First-principles data

At the WC level, hexagonal ZrPtAl [#194] shows a density of states within about 0.2 eV of the Fermi level of 0.618 states/eV per atom.

According to r²SCAN-L, hexagonal Ta3NbN4 [#187] has a density of states within about 0.2 eV of the Fermi level of 0.035 states/eV per atom.

According to DFT (r2SCAN), hexagonal SrPt3Si2 [#191] (remark: doubtful) has a density of states within about 0.2 eV of the Fermi level of 0.477 states/eV per atom.

At the revTPSS level, cubic SrCu4Ag [#216] (on the lattice of SrPd4Ag) shows a density of states within about 0.2 eV of the Fermi level of 0.531 states/eV per atom.